DFT results

yttrium disilicide in No. 191, dilute Ta impurity by r2SCAN (remark: it replaces Si) => enthalpy of solution at saturation 2.38 eV, volume change ΔV 11.8 Å³ per solute atom, vacancy–solute binding energy at the most strongly binding neighbor site -0.04 eV
Bi2Ba2O2Se3 in No. 12, (001) surface plane, top layer a half layer of Se, then Bi, Se and O, from the bulk band edges by r²SCAN+rVV10 => ionization potential 5.14 eV